DFT results

Compound & System & Functional & Remark & Result \\
\hline
isolated slab with 8 metal-atom layers built from bulk P42/nmc Hf0.5Zr0.5O2 in the (112) orientation & Miller indices referred to a 3.6 × 3.6 × 5.2 Å cell, alternating Hf and Zr planes, 1 NH3 adsorbed per 37 Å² cell on each surface & r2SCAN on r2SCAN+rVV10 geometries & not checked against measurements; it may have no barrier to the lower form; only metastable & surface energy (mean of both faces, relative to the crystal and free NH3 at 0 K) 1.00 J/m²; energy relative to the bulk monoclinic (P21/c) phase and free NH3 at 0 K 401.0 meV per cation \\
reaction of MoCl5 with HBr to form MoBrCl4 and HCl in the gas phase & - & ωB97M-V//ωB97X-D3(BJ) & this method missed its lab check on transition metals' reaction enthalpies & reaction enthalpy at 298 K -6.0 kJ/mol; Gibbs energy of reaction at 100 °C and 1 bar -7.7 kJ/mol; Gibbs energy of reaction at 200 °C and 1 bar -8.1 kJ/mol; Gibbs energy of reaction at 300 °C and 1 bar -8.5 kJ/mol; Gibbs energy of reaction at 400 °C and 1 bar -8.8 kJ/mol \\